r2SCAN meta-GGA gives the (100) surface of Nb2C in Pnma (10.9 Å film) a mean distance to the nearest neighbour of 2.146 Å, a distance between the film's outermost nuclei of 9.544 Å and a shortest distance between two atoms of 2.089 Å.

DFT (PBEsol) predicts that the In2AlAs2Sb (010) surface in Imm2 (t_film = 6.5 Å) has a surface energy of 0.61 J/m2.